Simulation summary

Crystal & Space group & Case & Functional & Mean atomic volume [A^3/atom] \\
\hline
2H-SSeW & - & -1% biaxial strain in the (0001) plane & optB88-vdW & 19.4 \\
O$_{2}$SnZn & #129 & - & PBE+D3(BJ) & 14.8 \\